Q: What does r²SCAN give for V_O + 2 H near the a-Al₂O₃/a-SiO₂ interface (within non-crystalline Al₂O₃, 5.2 Å from interface no. 1) (remark: one site in one model; a metastable level in HSE06; the passivant doesn't stay bonded at the defect; includes a wider rearrangement of the stack; an unsure charge correction; the same calculation in HSE06 missed its lab check)?
A: The transition level above valence band of amorphous Al2O3 (+4/+3) is 2.91 eV.